Calculated properties

formula, space group, case, functional, remark, result
Al2O3 on Al0.25Ga0.75N(0001), -, Ga atom (bonded to 3 N at 1.99 to 2.12 Å and 1 Al at 2.76 Å; 1.8 Å from the defect's centre; 3.3 Å into the Al0.25Ga0.75N from the interface at the Ga face (0001) of Al0.25Ga0.75N) at an N vacancy (charge -1; 4.0 Å into the Al0.25Ga0.75N from the interface at the Ga face (0001) of Al0.25Ga0.75N) in a stack, HSE06 ΔSCF, atoms' shifts narrowly missed their lab check; one small model of the interface; the glass has partly ordered, Ga 2p binding energy shift with respect to the same atom without the defect -1.14 eV
amorphous oxide of In and Ga in the atomic ratio 1:5, -, "Ga atom (neighbours O at 1.90, 1.91 and 1.93 Å; H at 1.54 Å; nearest metal Ga at 2.86 Å; 1.54 Å from the defect) at interstitial H (charge -1; as H on metal; nearest metals Ga at 1.5 Å, Ga at 3.0 Å, Ga at 3.0 Å, Ga at 3.2 Å and Ga at 3.3 Å)", r2SCAN ΔSCF, "not checked against measurements; a learned potential made the glass; usually not the lowest form at this charge; without the cell's charged background, about 0.2 eV higher per unit of positive charge", Ga 2p core-level binding energy shift relative to the Ga average in the defect-free film -0.17 eV
amorphous Al₂O₃/amorphous In₃GaZn₂O₈ heterostructure, -, Ga atom (bonded to 4 O at 1.81 to 1.87 Å; 3.4 Å from the defect's centre; 0.2 Å into the amorphous In3GaZn2O8 from the interface) at an O vacancy with added NH (charge +3; spin moment 1 μB; 1.0 Å into the amorphous In3GaZn2O8 from the interface) in a stack, PBEsol ΔSCF on HSE06 geometries, atoms' shifts narrowly missed their lab check; one small model of the interface; the mean of any spin-split line; includes a wider rearrangement of the stack; atoms move off their sites, Ga 2p binding energy shift with respect to the same atom without the defect 0.58 eV
amorphous Ga-Zn oxide (Ga:Zn = 1:1), -, "Ga atom (with a share of the trapped electrons; neighbours O at 1.83, 1.91 and 1.97 Å; nearest metal Zn at 2.34 Å; 4.07 Å from the defect) at interstitial H (charge -1; as a hydroxyl; nearest metals Zn at 2.2 Å, Zn at 2.3 Å, Zn at 2.4 Å, Zn at 2.5 Å and Zn at 2.8 Å)", LAK ΔSCF on r2SCAN geometries, "not checked against measurements; a learned potential made the glass; metals trap two of the electrons; includes a lasting rearrangement of the glass; without the cell's charged background, about 0.2 eV higher per unit of positive charge", Ga 2p core-level binding energy shift relative to the Ga average in the defect-free film -0.56 eV
amorphous In-Ga oxide (In:Ga = 1:1), -, "Ga atom (neighbours O at 1.84, 2.00, 2.00 and 2.05 Å; H at 1.64 Å; nearest metal In at 3.29 Å; 1.64 Å from the defect) at an O vacancy with one H 3.3 Å away (charge -1; as H on metal; the missing O was bonded to 1 In and 2 Ga; the metals nearest to the vacant site are In at 1.5 Å, Ga at 1.7 Å, Ga at 2.7 Å, Ga at 3.5 Å and In at 3.7 Å)", LAK ΔSCF on r2SCAN geometries, "not checked against measurements; a learned potential made the glass; metals trap two of the electrons, and in HSE06 such forms are almost never as stable as charge +1; without the cell's charged background, about 0.2 eV higher per unit of positive charge", Ga 2p core-level binding energy shift relative to the Ga average in the defect-free film 0.14 eV
cubic gallium phosphide, -, "As incorporated on the Ga sublattice, charge +2, atom: Ga with 4 P at 2.34 to 2.42 Å, 3.9 Å from the defect", r2SCAN ΔSCF, "such values missed their lab check, which had only other elements; metastable, as the same atoms form a lower defect; one k-point can split like atoms by about 0.3 eV", Ga 2p core-level shift relative to the perfect crystal 0.64 eV; initial-state Ga 2p binding-energy shift with respect to the pristine crystal 0.65 eV; core-hole screening component of the gallium 2p XPS chemical shift vs. the defect-free crystal -0.01 eV
amorphous oxide of In and Ga in the atomic ratio 3:1, -, metal atom (of those within 4 Å) whose 1s level changes most at an O vacancy (charge +2), r2SCAN ΔSCF, "not checked against measurements; a learned potential made the glass; without the cell's charged background, about 0.2 eV higher per unit of positive charge; some sites aren't minima in HSE06; some sites include a lasting rearrangement of the glass", "avg. ΔBE(Ga 2p) (8 Ga sites, vs. mean Ga BE of the defect-free film) 0.14 eV; minimum Ga 2p core-level shift (CLS) across 8 Ga sites, referenced to the mean Ga binding energy in the defect-free film -0.62 eV; Ga 2p core-level binding energy shift relative to the Ga average in the defect-free film (maximum over 8 sites where the atom is Ga) 0.55 eV; site-averaged Ga 2p CLS in 4-fold oxygen coordination (5 sites, site BE minus mean Ga BE in the defect-free film) 0.16 eV; site-averaged Ga 2p CLS in 5-fold oxygen coordination (3 sites, site BE minus mean Ga BE in the defect-free film) 0.12 eV; avg. ΔBE(In 3d) (27 In sites, vs. mean In BE of the defect-free film) 0.38 eV"
amorphous oxide of Ga and Zn in the atomic ratio 1:5, -, metal with a share of the trapped electrons at an O vacancy (charge 0), r2SCAN ΔSCF, not checked against measurements; a learned potential made the glass, "avg. ΔBE(Ga 2p) (17 Ga sites, vs. mean Ga BE of the defect-free film) -0.32 eV; minimum Ga 2p core-level shift (CLS) across 17 Ga sites, referenced to the mean Ga binding energy in the defect-free film -0.81 eV; Ga 2p core-level binding energy shift relative to the Ga average in the defect-free film (maximum over 17 sites where the atom is Ga) 0.06 eV; 1-sigma scatter of the Ga 2p core-electron binding energy shift (ΔCEBE) across 17 sites where the atom concerned is gallium 0.27 eV"
a-In–Ga–Zn–O with cation ratio In:Ga:Zn = 1:3:6, -, "Ga atom (with a share of the trapped electrons; neighbours O at 1.92, 1.93 and 1.94 Å; nearest metal Zn at 2.41 Å; 3.89 Å from the defect) at an O vacancy holding one H (charge -1; as H on metal; the missing O was bonded to 1 Ga and 3 Zn; nearest metals Ga at 1.8 Å, Zn at 2.0 Å, Zn at 2.0 Å, Zn at 2.6 Å and In at 3.3 Å)", HSE06 ΔSCF on r2SCAN geometries, "not checked against measurements; a learned potential made the glass; it may ionize in a larger cell; metals trap two of the electrons, and in HSE06 such forms are almost never as stable as charge +1; without the cell's charged background, about 0.2 eV higher per unit of positive charge", Ga 2p core-level binding energy shift relative to the Ga average in the defect-free film -0.96 eV
a-InGaZnO₄ obtained at a quenching rate of 3 K ps⁻¹, -, "Ga atom (with a share of the trapped electrons; neighbours O at 1.86, 1.91 and 1.95 Å; nearest metal Ga at 2.35 Å; 1.95 Å from the defect) at an O vacancy holding one H (charge -1; as H on metal; the missing O was bonded to 3 Ga; nearest metals Ga at 1.7 Å, Ga at 2.0 Å, Ga at 2.2 Å, Ga at 3.0 Å and Zn at 3.3 Å)", HSE06 ΔSCF on r2SCAN geometries, "not checked against measurements; a learned potential made the glass; metals trap two of the electrons, and in HSE06 such forms are almost never as stable as charge +1; without the cell's charged background, about 0.2 eV higher per unit of positive charge", Ga 2p core-level binding energy shift relative to the Ga average in the defect-free film -0.15 eV
amorphous Al₂O₃/amorphous InGa₃Zn₂O₈ heterostructure, -, Ga atom (bonded to 5 O at 1.85 to 2.29 Å; bonded to the added O; 1.4 Å into the amorphous InGa3Zn2O8 from the interface) at interstitial O (charge -2; 0.8 Å into the amorphous InGa3Zn2O8 from the interface) in a stack, PBEsol ΔSCF on HSE06 geometries, atoms' shifts narrowly missed their lab check; one small model of the interface; includes a wider rearrangement of the stack; atoms move off their sites, "Ga 2p binding energy shift relative to the average inside the defect-free amorphous InGa₃Zn₂O₈ -0.60 eV; initial-state Ga 2p CLS vs. the mean line of the defect-free a-InGa₃Zn₂O₈ interior -0.67 eV; Ga 2p binding energy shift arising from final-state effects, relative to the average line inside the amorphous InGa₃Zn₂O₈ in the absence of the defect 0.07 eV"
amorphous oxide of Ga and Zn in the atomic ratio 2:1, -, "Ga atom (with a share of the trapped electrons; neighbours O at 1.87, 1.90 and 1.96 Å; nearest metal Zn at 2.71 Å; 2.79 Å from the defect) at interstitial H (charge -1; as a hydroxyl; nearest metals Zn at 2.3 Å, Ga at 2.4 Å, Ga at 2.5 Å, Ga at 2.7 Å and Ga at 2.8 Å)", r2SCAN ΔSCF, "not checked against measurements; a learned potential made the glass; metals trap two of the electrons; includes a lasting rearrangement of the glass; without the cell's charged background, about 0.2 eV higher per unit of positive charge", Ga 2p core-level binding energy shift relative to the Ga average in the defect-free film -0.25 eV
a-In–Ga–Zn–O with cation ratio In:Ga:Zn = 5:1:3, -, "Ga atom (neighbours O at 1.84, 1.89, 1.93 and 2.20 Å; H at 1.63 Å; nearest metal Zn at 2.89 Å; 1.63 Å from the defect) at an O vacancy holding two H (charge 0; as two H on metals; the missing O was bonded to 2 In, 1 Ga and 1 Zn; nearest metals Zn at 2.1 Å, Ga at 2.1 Å, In at 2.2 Å, In at 2.3 Å and In at 3.4 Å)", r2SCAN ΔSCF, not checked against measurements; a learned potential made the glass, Ga 2p core-level binding energy shift relative to the Ga average in the defect-free film -0.31 eV
amorphous In-Ga-Zn oxide (In:Ga:Zn = 1:1:4), -, "Ga atom (neighbours O at 1.80, 1.81, 1.83 and 1.84 Å; nearest metal Zn at 2.99 Å), defect-free, quenched sample 5", r2SCAN ΔSCF, not checked against measurements; a learned potential made the glass, Ga 2p core-level binding energy shift relative to the Ga average in the defect-free film -0.31 eV
amorphous In-Ga oxide (In:Ga = 1:2), -, nearest metal to an H on metal at an O vacancy holding one H (charge -1; with two electrons trapped on metals), HSE06 ΔSCF on r2SCAN geometries, "not checked against measurements; a learned potential made the glass; without the cell's charged background, about 0.2 eV higher per unit of positive charge; some sites may ionize in a larger cell; some sites aren't minima in HSE06; some sites include a lasting rearrangement of the glass; most sites are probably less stable than at charge +1", "avg. ΔBE(Ga 2p) (21 Ga sites, vs. mean Ga BE of the defect-free film) -0.16 eV; minimum Ga 2p core-level shift (CLS) across 21 Ga sites, referenced to the mean Ga binding energy in the defect-free film -0.56 eV; Ga 2p core-level binding energy shift relative to the Ga average in the defect-free film (maximum over 21 sites where the atom is Ga) 0.34 eV; average Ga 2p binding energy of the 12 sites bonded to 3 O and 1 H minus the average for Ga in the defect-free film -0.21 eV; average Ga 2p binding energy of the 9 sites bonded to 4 O and 1 H minus the average for Ga in the defect-free film -0.10 eV"
a-In–Ga–Zn–O with cation ratio In:Ga:Zn = 1:2:1, -, "Ga atom (neighbours O at 1.84, 1.85 and 1.86 Å; H at 1.62 Å; nearest metal Zn at 3.00 Å; 1.62 Å from the defect) at an O vacancy holding two H (charge +2; as one H on metal and a hydroxyl; the missing O was bonded to 2 Ga and 1 Zn; nearest metals Ga at 1.7 Å, Zn at 2.1 Å, Ga at 2.9 Å, Ga at 3.1 Å and Zn at 3.3 Å)", r2SCAN ΔSCF, "not checked against measurements; a learned potential made the glass; includes a lasting rearrangement of the glass; without the cell's charged background, about 0.2 eV higher per unit of positive charge", Ga 2p core-level binding energy shift relative to the Ga average in the defect-free film 0.04 eV
amorphous In-Ga-Zn oxide (In:Ga:Zn = 4:1:1), -, "Ga atom (neighbours O at 1.86, 1.88 and 1.94 Å; H at 1.55 Å; nearest metal In at 3.01 Å; 1.55 Å from the defect) at an O vacancy holding one H (charge -1; as H on metal; the missing O was bonded to 1 In and 2 Ga; nearest metals Ga at 1.6 Å, In at 1.7 Å, Ga at 2.1 Å, In at 3.5 Å and In at 3.6 Å)", HSE06 ΔSCF on r2SCAN geometries, "not checked against measurements; a learned potential made the glass; it may ionize in a larger cell; metals trap two of the electrons, and in HSE06 such forms are almost never as stable as charge +1; without the cell's charged background, about 0.2 eV higher per unit of positive charge", Ga 2p core-level binding energy shift relative to the Ga average in the defect-free film -0.10 eV
wurtzite gallium nitride, P6₃mc, "Tc incorporated on the Ga sublattice, charge 0, atom: Ga with 4 N at 1.95 to 1.98 Å, 5.0 Å from the defect", HSE06 ΔSCF on r2SCAN geometries, "such values missed their lab check, which had only other elements", Ga 2p core-level shift relative to the perfect crystal 0.09 eV
a-In–Ga–Zn–O with cation ratio In:Ga:Zn = 3:1:1, -, "Ga atom (with a share of the trapped electrons; neighbours O at 1.90, 1.99, 2.02 and 2.04 Å; nearest metal In at 2.85 Å; 1.82 Å from the defect) at an O vacancy (charge 0; the missing O was bonded to 1 In and 2 Ga; nearest metals In at 1.4 Å, Ga at 1.8 Å, Ga at 2.3 Å, In at 3.5 Å and In at 3.5 Å)", LAK ΔSCF on r2SCAN geometries, not checked against measurements; a learned potential made the glass; it may ionize in a larger cell, Ga 2p core-level binding energy shift relative to the Ga average in the defect-free film -0.56 eV
amorphous oxide of Ga and Zn in the atomic ratio 5:1, -, "Ga atom (neighbours O at 1.75, 1.81, 1.96 and 2.07 Å; nearest metal Ga at 3.02 Å; 2.22 Å from the defect) at an O vacancy (charge +2; the missing O was bonded to 2 Ga and 2 Zn; nearest metals Ga at 2.2 Å, Ga at 2.4 Å, Zn at 2.5 Å, Zn at 2.8 Å and Ga at 3.4 Å)", LAK ΔSCF on r2SCAN geometries, "not checked against measurements; a learned potential made the glass; without the cell's charged background, about 0.2 eV higher per unit of positive charge", Ga 2p core-level binding energy shift relative to the Ga average in the defect-free film 0.80 eV
a-In–Ga–Zn–O with cation ratio In:Ga:Zn = 10:1:1, -, "Ga atom (with a share of the trapped electrons; neighbours O at 1.89, 1.89 and 1.95 Å; nearest metal In at 2.88 Å; 1.5 Å from the defect) at an O vacancy (charge 0; the missing O was bonded to 3 In and 1 Ga; nearest metals Ga at 1.5 Å, In at 2.2 Å, In at 2.2 Å, In at 2.8 Å and In at 3.6 Å)", r2SCAN ΔSCF, not checked against measurements; a learned potential made the glass; the structure isn't a minimum in HSE06; includes a lasting rearrangement of the glass, Ga 2p core-level binding energy shift relative to the Ga average in the defect-free film -0.47 eV
a-In–Ga–Zn–O with cation ratio In:Ga:Zn = 1:4:1, -, metal atom (of those within 4 Å) whose 1s level changes most at interstitial H (charge +1), r2SCAN ΔSCF, "not checked against measurements; a learned potential made the glass; without the cell's charged background, about 0.2 eV higher per unit of positive charge; some sites include a lasting rearrangement of the glass", "avg. ΔBE(Ga 2p) (24 Ga sites, vs. mean Ga BE of the defect-free film) 0.27 eV; minimum Ga 2p core-level shift (CLS) across 24 Ga sites, referenced to the mean Ga binding energy in the defect-free film -0.27 eV; Ga 2p core-level binding energy shift relative to the Ga average in the defect-free film (maximum over 24 sites where the atom is Ga) 0.63 eV; site-averaged Ga 2p CLS in 4-fold oxygen coordination (15 sites, site BE minus mean Ga BE in the defect-free film) 0.32 eV; site-averaged Ga 2p CLS in 5-fold oxygen coordination (9 sites, site BE minus mean Ga BE in the defect-free film) 0.18 eV; avg. ΔBE(Zn 2p) (5 Zn sites, vs. mean Zn BE of the defect-free film) 0.38 eV"
amorphous oxide of Ga and Zn in the atomic ratio 1:2, -, "Ga atom (with a share of the trapped electrons; neighbours O at 1.89, 1.93 and 1.96 Å; nearest metal Ga at 2.52 Å; 1.64 Å from the defect) at an O vacancy with one H 2.8 Å away (charge -1; as H on metal; the missing O was bonded to 3 Ga; the metals nearest to the vacant site are Ga at 1.5 Å, Ga at 1.6 Å, Ga at 2.5 Å, Zn at 3.3 Å and Zn at 3.7 Å)", LAK ΔSCF on r2SCAN geometries, "not checked against measurements; a learned potential made the glass; metals trap two of the electrons, and in HSE06 such forms are almost never as stable as charge +1; without the cell's charged background, about 0.2 eV higher per unit of positive charge", Ga 2p core-level binding energy shift relative to the Ga average in the defect-free film -0.20 eV
amorphous In-Ga-Zn oxide (In:Ga:Zn = 2:1:1), -, "Ga atom (with a share of the trapped electrons; neighbours O at 1.96, 2.00, 2.03 and 2.22 Å; nearest metal Ga at 2.48 Å; 1.63 Å from the defect) at an O vacancy holding one H (charge -1; as H on metal; the missing O was bonded to 1 In, 2 Ga and 1 Zn; nearest metals Ga at 1.6 Å, Ga at 1.6 Å, Zn at 2.1 Å, In at 2.1 Å and In at 3.7 Å)", HSE06 ΔSCF on r2SCAN geometries, "not checked against measurements; a learned potential made the glass; it may ionize in a larger cell; metals trap two of the electrons, and in HSE06 such forms are almost never as stable as charge +1; without the cell's charged background, about 0.2 eV higher per unit of positive charge", Ga 2p core-level binding energy shift relative to the Ga average in the defect-free film -0.18 eV
amorphous Al₂O₃/amorphous InGaZn₄O₇ heterostructure, -, Ga atom (bonded to 5 O at 1.88 to 2.02 Å; bonded to the added O; 0.3 Å into the amorphous InGaZn4O7 from the interface) at interstitial O (charge -2; 0.6 Å into the amorphous Al2O3 from the interface) in a stack, HSE06 ΔSCF, atoms' shifts narrowly missed their lab check; one small model of the interface; includes a wider rearrangement of the stack, Ga 2p binding energy shift relative to the average inside the defect-free amorphous InGaZn₄O₇ -0.74 eV
cubic gallium arsenide, -, "Ga-on-As antisite paired with O incorporated on the As sublattice, charge -1, atom: Ga with 4 Ga at 2.34 to 2.41 Å, part of the defect", PBEsol ΔSCF on r2SCAN geometries, "such values missed their lab check, which had only other elements; one k-point can split like atoms by about 0.3 eV", Ga 2p core-level shift relative to the perfect crystal -1.61 eV
4H-silicon carbide, -, "Cl incorporated on the C sublattice paired with Ga incorporated on the Si sublattice, 4H polytype, charge -2, on the C site with 4 Si at 1.88 to 1.90 Å and the Si site with 4 C at 1.88 to 1.89 Å, atom: Ga with 3 C at 1.94 Å and 1 Cl at 2.30 Å, part of the defect", PBEsol ΔSCF on r2SCAN geometries, "such values missed their lab check, which had only other elements", Ga 2p binding energy minus that of gallium substituting for silicon in charge state -1 0.60 eV
SiO2 on the polar faces of GaN, -, Ga atom (bonded to 3 N at 1.93 to 1.99 Å and 1 O at 1.96 Å; bonded to the added O; 0.8 Å into the GaN from the interface at the Ga face (0001) of GaN) at a Ga dangling bond (backed by three N) with added O (charge -1; 0.2 Å into the GaN from the interface at the Ga face (0001) of GaN) in a stack, PBEsol ΔSCF on HSE06 geometries, atoms' shifts narrowly missed their lab check; one small model of the interface, "Ga 2p binding energy minus its average over interior sites of the GaN without the defect -0.33 eV; Ga 2p core-level shift in the initial-state approximation, relative to the average for atoms inside the GaN in the absence of the defect -0.54 eV; final-state shift ΔE_fin(Ga 2p) relative to the defect-free GaN interior mean 0.21 eV"
a-In–Ga–Zn–O with cation ratio In:Ga:Zn = 3:2:1, -, "Ga atom (with a share of the trapped electrons; neighbours O at 1.86, 1.88 and 1.95 Å; nearest metal Ga at 2.60 Å; 1.54 Å from the defect) at an O vacancy (charge 0; the missing O was bonded to 1 In and 2 Ga; nearest metals Ga at 1.5 Å, Ga at 1.7 Å, In at 2.7 Å, Ga at 3.3 Å and Zn at 3.6 Å)", LAK ΔSCF on r2SCAN geometries, not checked against measurements; a learned potential made the glass, Ga 2p core-level binding energy shift relative to the Ga average in the defect-free film -0.70 eV
Al₂O₃ film on the As-terminated In₀.₅Ga₀.₅As(001) substrate, -, "Ga atom (bonded to 3 As at 2.41 to 2.45 Å; 3.5 Å from the defect's centre; 2.9 Å into the In0.5Ga0.5As from the interface) at an As dangling bond (backed by one As, one Ga and one In) with O in place of the As (charge 0; 1.5 Å into the In0.5Ga0.5As from the interface) in a stack", PBEsol ΔSCF on HSE06 geometries, atoms' shifts narrowly missed their lab check; one small model of the interface; the alloy is an ordered stand-in, "Ga 2p binding energy shift with respect to the same atom without the defect 0.23 eV; Ga 2p binding-energy shift excluding final-state screening, vs. the same atom with no defect 0.25 eV; Ga 2p ΔBE, final-state part (with defect minus without, same atom) -0.02 eV"
β-gallium oxide, C2/m, "C incorporated on the O sublattice paired with S incorporated on the O sublattice, charge 0, on the O site with 3 Ga at 1.84 to 1.94 Å, atom: Ga with 5 O at 1.95 to 2.26 Å and 1 C at 1.98 Å, 2.0 Å from the defect", r2SCAN ΔSCF, "such values missed their lab check, which had only other elements", Ga 2p XPS chemical shift vs. the equivalent site in the defect-free crystal -0.35 eV; ΔE_B(Ga 2p) relative to the perfect-crystal Ga site average -0.40 eV; initial-state contribution to the Ga 2p core-level shift relative to the same site in the perfect crystal -0.08 eV; final-state contribution to the Ga 2p core-level shift relative to the same site in the perfect crystal -0.27 eV
a-In–Ga–Zn–O with cation ratio In:Ga:Zn = 1:3:2, -, "Ga atom (with a share of the trapped electrons; neighbours O at 1.92, 1.93 and 1.94 Å; nearest metal Zn at 2.56 Å; 1.55 Å from the defect) at an O vacancy (charge 0; the missing O was bonded to 2 Ga and 2 Zn; nearest metals Zn at 1.5 Å, Ga at 1.5 Å, Zn at 2.3 Å, Ga at 2.3 Å and Ga at 3.5 Å)", r2SCAN ΔSCF, not checked against measurements; a learned potential made the glass, Ga 2p core-level binding energy shift relative to the Ga average in the defect-free film -0.58 eV